According to r2SCAN+rVV10, the reaction WOCl4 → WOCl3* + Cl* at a full inhibitor layer of aniline (bound by aniline → C6H6N* + ½ H2; 2.7 per nm²) on clean W(110) (in-plane cell area 1.48 nm²) (remark: not checked against measurements; from a constrained structure, not a true saddle) has a transition-state level, with the zero of energy at the separated reactants of -1.59 eV.
According to transition-state theory on rev-vdW-DF2//r2SCAN+rVV10, the reaction O-H* + ZnEt2 → O-ZnEt* + C2H6 (ZnEt2 = diethylzinc) at a full inhibitor layer of aniline (bound by aniline + OH* → C6H6N* + H2O; 4.5 per nm²), less one molecule per cell, on amorphous Al₂O₃ with 7.2 OH/nm² (1.11 nm² supercell, gas pressure 10 Pa) (remark: not checked against measurements; crowded by its periodic images; one patch of a glass that a learned potential made; the slab has a lower form; with estimated vibrations) has a log10 of the net rate per site in s⁻¹ at 150 °C, for this reaction in the absence of competing ones of -8.2, a log10 of the net rate per site in s⁻¹ at 250 °C, for this reaction in the absence of competing ones of -7.0 and a log10 of the net rate per site in s⁻¹ at 350 °C, for this reaction in the absence of competing ones of -6.2.
According to optB88-vdW//r2SCAN+rVV10, the reaction MoF6 → MoF5* + F* on (111) face of TiN with a complete NH adlayer in the bulk-continuation nitrogen sites (in-plane cell area 0.93 nm²) (remark: r2SCAN+rVV10 missed its lab check on barriers; a structure isn't fully relaxed) has a transition-state level, with the zero of energy at the separated reactants of -0.66 eV.
At the RPBE//r2SCAN+rVV10 level, the reaction Hf(NEtMe)4 → C12H31HfN4* + H* (by C-H scission; Hf(NEtMe)4 = tetrakis(ethylmethylamido)hafnium) on pristine W-terminated WC(0001) surface (in-plane cell area 0.88 nm²) (remark: not checked against measurements) shows an energy of the adsorbed products relative to the separated reactants, with surface annealing of -0.05 eV.